Calculated properties

SrPdTe in P6_3/mmc, hexagonal was studied in hybrid DFT (HSE06), where its calculated least direct gap equals 0.49 eV, its calculated band gap with spin-orbit coupling equals 0.38 eV and its calculated least direct gap with spin-orbit coupling equals 0.38 eV.